{"compound": "thermal ALD of NbSi2 on Si-terminated NbSi2(10-12) using Nb(N(CH3)2)5 followed by Si2H6", "system": "doses: 10 Pa for 2 s then 100 Pa for 10 s, with 5 s purges", "method": "a mean-field microkinetic model on optB88-vdW//rev-vdW-DF2 (worse than guessing on published processes)", "remark": "this model missed its lab check; growth from the precursor alone may be false; the model has no sink for the precursor's carbon, so any that stays limits growth; saturation is unsure, as dense layers rebuild the surface; no growth of NbSi2, with solid SiC favoured; that may be false, as this functional puts deposition too far uphill", "net Nb gain per ALD cycle at a substrate temperature of 200 °C [atoms/nm²]": 0.00, "net Si gain per ALD cycle at a substrate temperature of 200 °C [atoms/nm²]": 0.00}
{"compound": "gaseous RhCp(CO)(py)⁻", "system": "doublet, anion of: carbonyl(cyclopentadienyl)(pyridine)rhodium", "method": "ωB97X-D3(BJ)", "shortest distance from the central rhodium atom to a ligand carbon atom [Å]": 1.803, "max. central atom-ligand distance d(Rh-C) [Å]": 2.334, "distance between the rhodium and nitrogen atoms [Å]": 2.051, "angle at Rh between C and the center of the Cp ring [deg]": 142, "angle between the Rh–C and Rh–N bonds [deg]": 90, "∠(Cp_cent–Rh–N) [deg]": 128}
{"compound": "CHF3 on fluorinated m-HfO2(-111), surface F density 18.3 × 10¹⁴ cm⁻²", "system": "coverage 0.76 per nm², intact", "method": "r2SCAN+rVV10", "remark": "not checked against measurements; the surface is metastable, as it has a lower form", "adsorption energy (negative if bound) [eV]": -0.43}
{"compound": "Si-alloyed anatase TiO2 with 1 Si on the Ti sublattice per 16 formula units", "system": "stress-free, space group P-4m2, the ideal anatase cell's axes a ≤ b", "method": "r2SCAN+rVV10", "remark": "this method missed its lab check", "frequency of the soft mode polarized along a [cm^-1]": 252, "soft-mode wavenumber along b [cm^-1]": 252, "soft-mode wavenumber along c [cm^-1]": 323, "proportion of the ionic dielectric response along a arising from the soft phonon": 0.17, "soft-mode fraction of the ionic dielectric constant along b": 0.17, "soft-mode dielectric strength normalised to the sum over all polar phonons (E ∥ c)": 0.18}
{"compound": "gaseous CoF", "system": "name: cobalt monofluoride", "method": "B2GP-PLYP-D3(BJ)//ωB97X-D3(BJ)", "remark": "a ground state's spin is unsure", "electronic energy of the quintet relative to the triplet [eV]": -0.10}
{"compound": "octafluorocyclobutane adsorbed on Ge(100)-(2×1), with one Cl on each dimer atom", "system": "coverage 0.78 per nm², intact", "method": "r2SCAN+rVV10", "net charge of the adsorbed species by Bader partitioning [e]": -0.02, "vacuum level shift ΔE_vac due to adsorption [eV]": -0.02}
{"compound": "fluorinated monoclinic HfO2(-111), with 18.3 F per nm²", "system": "reaction Hf(OCH3)3* + F* + Si(CH3)3(OCH3)(g) → Hf(OCH3)4* + SiF(CH3)3(g) at a top Hf atom (originally bonded to already come out onto the surface, 6.3 Å from its site, and has 6 F), in a rebuilt form of the surface, 1.31 nm² cell", "method": "ωB97M-V//r2SCAN+rVV10", "remark": "not checked against measurements; includes a rearrangement of the surface; the surface has many rebuilt forms, and lower ones may exist; the surface is metastable, as it has a lower form", "reaction energy of the ligand uptake step [eV]": -0.34}
{"compound": "amorphous indium gallium zinc oxide with an atomic ratio of In:Ga:Zn = 2:1:3", "system": "O atom (of those within 4 Å) whose 1s level changes most at an O vacancy (charge 0)", "method": "HSE06 ΔSCF on r2SCAN geometries", "remark": "not checked against measurements; a learned potential made the glass; some sites may ionize in a larger cell; some sites include a lasting rearrangement of the glass", "O 1s core-level shift (CLS) averaged over 8 sites and referenced to the mean O binding energy in the defect-free film [eV]": -0.27, "lowest of 8 site-resolved oxygen 1s binding-energy shifts, with the oxygen mean in the defect-free film taken as zero [eV]": -1.14, "highest of 8 site-resolved oxygen 1s binding-energy shifts, with the oxygen mean in the defect-free film taken as zero [eV]": 0.28, "intersite spread in the chemical shift of the O 1s photoelectron binding energy (1σ, 8 sites) [eV]": 0.47}
{"compound": "diamond cubic Si", "space_group": "Fd-3m", "system": "interstitial vanadium (V, which isn't a vacancy), charge +2, spin 3/2, about Td symmetry, nucleus: Si with 4 Si at 2.34 to 2.42 Å and 1 V at 2.48 Å, 2.48 Å from the atom with the most spin, mean of 4 alike", "method": "r2SCAN on HSE06 geometries", "spin density integrated over the atom's Voronoi cell [electrons]": 0.022}
{"compound": "bare Ru(0001) surface", "system": "Hf(NO3)4 adsorbed on a full inhibitor layer of acetylacetone (enol) (bound by Hacac → C5H7O2* + ½ H2; 2.5 per nm²), 1.57 nm² cell, gas at 10 Pa", "method": "transition-state theory on r2SCAN+rVV10", "remark": "not checked against measurements; it binds more strongly between the inhibitors; the adsorbed precursor is ionized, so this holds only at about one per cell; with estimated vibrations", "log10 θeq of the intact molecule at 250 °C, neglecting reactions": -4.8}
{"compound": "Mo(NH)Cl4 on Mo/N-terminated β-Mo2N(001)", "method": "optB88-vdW//rev-vdW-DF2", "remark": "the same calculation in rev-vdW-DF2 missed its lab check; some starts fell apart, so it may be short-lived", "energy of formation from Mo(s), HCl(g), NH3(g) and H2(g) [eV]": -7.05}
{"compound": "hydrogenated amorphous silicon, with 10% H (modelled as H12Si108)", "system": "one CH4 molecule, at one cell's bottleneck, in a ring of 11 Si atoms, centred 0.84 Å from the nearest atom of the undisturbed glass, closest contact H to H 1.86 Å, at the transition state", "method": "r2SCAN+rVV10", "remark": "a learned potential made the glass", "harmonic wavenumber ν̃ of the highest-frequency guest mode in a rigid glass matrix [cm^-1]": 3200, "2nd highest harmonic vibrational wavenumber of the guest in the rigid glass [cm^-1]": 3150, "3rd highest harmonic normal-mode frequency of the gas species with the glass network fixed [cm^-1]": 3140, "4th largest harmonic wavenumber of the guest species with the host immobilized [cm^-1]": 3010, "5th largest harmonic wavenumber of the guest species with the host immobilized [cm^-1]": 1510, "6th largest harmonic wavenumber of the guest species with the host immobilized [cm^-1]": 1480}
{"compound": "Al solute at the Σ9 (114)[1-10] STGB in fcc Cu", "system": "substituting for Cu, 0.92 solute atoms per nm²", "method": "r2SCAN + Landauer transport", "remark": "this method missed its lab check on pure metals' clean boundaries; a lower structure may exist; may not be converged", "RA_doped − RA_clean [fΩ m²]": 0.013, "RA product [fΩ m²]": 0.130, "⟨R⟩, average electron reflection probability [%]": 12.9, "G/A (Landauer) [×10¹⁵ S/m²]": 0.9866}
{"compound": "amorphous SiO2 with 4.1 OH per nm²", "system": "(cyclopentadienyl)tris(dimethylamido)hafnium adsorbed on a full inhibitor layer of butanoic acid (bound by nPrCOOH + OH* → C4H7O2* + H2O; 3.4 per nm²), less one molecule per cell,, 1.45 nm² cell", "method": "transition-state theory on r2SCAN+rVV10", "remark": "not checked against measurements; one patch of a glass that a learned potential made; the slab has a lower form; with estimated vibrations", "Arrhenius desorption activation energy of the intact molecule at 250 °C [eV]": 1.10, "log₁₀ of the Arrhenius prefactor for desorption of the intact molecule, in s⁻¹, at 250 °C": 19.1, "log10 k_des (k_des in s⁻¹) for desorption of the intact molecule at 150 °C": 6.0, "log10 k_des (k_des in s⁻¹) for desorption of the intact molecule at 250 °C": 8.5, "log10 k_des (k_des in s⁻¹) for desorption of the intact molecule at 350 °C": 10.2}
{"compound": "the reaction H2O* + Br* → HBr* + OH* on Mo(321)", "method": "harmonic transition-state theory on rev-vdW-DF2", "remark": "this method missed its lab check on barriers", "200 °C forward rate constant per site at unit coverages, log10(k/s⁻¹)": 1.1, "300 °C forward rate constant per site at unit coverages, log10(k/s⁻¹)": 2.9, "400 °C forward rate constant per site at unit coverages, log10(k/s⁻¹)": 4.3, "log10(k_rev/s⁻¹) at 300 °C, per site at unit coverages": 11.0}
{"compound": "reaction 2 NiCp2(g) + SiCl4(g) + 4 H2(g) → Ni2Si(s) + 4 CpH(g) + 4 HCl(g)", "method": "ωB97M-V with measured sublimation enthalpies and rev-vdW-DF2's formation energy of the solid", "remark": "this method missed its lab check", "heat of reaction at 298 K (ΔH) [eV]": -0.13}
{"compound": "Hf0.5Zr0.5O2 (polar orthorhombic Pca2₁) doped with Sc on 6.25% of the cation sublattice and charge-balanced by vacancies on 1.56% of O sites", "system": "(111) film at +3% biaxial strain, one quasi-random Hf15Zr15Sc2O63 cell", "method": "r2SCAN+rVV10", "V per cation [Å^3]": 34.60, "average polar anion displacement relative to the fluorite structure [Å]": 0.223, "average in-plane stress (positive = tensile, negative = compressive) [GPa]": 8.2}
{"compound": "Cl⁻ production by DEA to gas-phase HfCl3I with HfCl2I as the neutral fragment", "method": "B2GP-PLYP-D3(BJ)//ωB97X-D3(BJ)", "remark": "not checked against measurements", "thermochemical onset at 0 K [eV]": 1.75}
{"compound": "Rh adatom on a free-standing 1T-TiS2 monolayer containing a single top-layer S vacancy", "method": "r2SCAN+rVV10", "remark": "this method missed its lab check", "binding energy at the most stable site, relative to the free atom (positive = bound) [eV]": 4.89, "ΔETS for atom permeation, referenced to the gas-phase atom [eV]": -3.50, "lowest-energy-site energy with respect to bulk rhodium [eV]": 0.90, "E_f of the penetration transition state (μ_Rh = bulk Rh) [eV]": 2.28, "relative energy of the deepest site (zero: adatom on pristine sheet) [eV]": -0.29, "energy difference between the penetration transition state and an adatom on the pristine sheet, positive if the transition state is higher [eV]": 1.10}
{"compound": "HfO2:Ce (Pca2₁, Ce on 6.25% of cation sites)", "system": "(111) film at -1% biaxial strain, one quasi-random Hf30Ce2O64 cell, uniform polarization reversal with the polar and spacer layers swapping roles", "method": "r2SCAN+rVV10", "anion switching displacement relative to the cations (mean) [Å]": 0.568, "effective charge per anion over the polarization reversal path [e]": -1.94}
{"compound": "amorphous Ga-Zn mixed oxide with a molar Ga-to-Zn ratio of 1:2", "system": "O vacancy (charge +1; the missing O was bonded to 4 Zn; nearest metals Zn at 1.8 Å, Zn at 2.2 Å, Zn at 2.2 Å, Zn at 2.5 Å and Zn at 3.3 Å)", "method": "r²SCAN", "remark": "not checked against measurements; a learned potential made the glass; it may ionize in a larger cell; this form is never the stable one in HSE06", "overall ESR hyperfine broadening from In, Ga and H nuclei (standard deviation σ) [mT]": 5.3, "standard deviation of the full EPR spectrum due to In, Ga and H hyperfine splittings excluding the largest-contributing nucleus [mT]": 3.4, "effective fraction of the ~160-atom cell over which the spin is delocalised (participation ratio)": 0.109}
{"compound": "Ag", "space_group": "No. 225", "system": "F interstitial (F_i), most stable site, F next to 6 Ag, F taken from F2 gas", "method": "RPBE on rescaled r2SCAN geometries", "remark": "not checked against measurements", "solution energy E_sol excluding zero-point energy [eV]": -0.84, "solution energy including r2SCAN zero-point energy [eV]": -0.82}
{"compound": "clean RuAl(110) slab", "system": "C atom (bonded to 2 H and 2 C) of intact adsorbed (2,4-dimethylpentadienyl)(ethylcyclopentadienyl)ruthenium, coverage 1.00 per nm²", "method": "r2SCAN+rVV10", "remark": "partly dissociated, with a bond stretched by over 18%", "shortest C–H bond length [Å]": 1.09, "longest C-H bond distance [Å]": 1.12, "shortest C–C bond length [Å]": 1.49, "longest C–C bond length [Å]": 1.53, "height relative to the topmost heavy atom of the surface before adsorption [Å]": 3.0}
{"compound": "ytterbium-doped wurtzite AlN (25% of cation sites)", "system": "stress-free, one quasi-random Al36Yb12N48 cell, lowest unconstrained path found for polarization reversal in 48 formula units", "method": "r²SCAN", "remark": "not checked against measurements", "polarization switching barrier [meV per formula unit]": 65.4}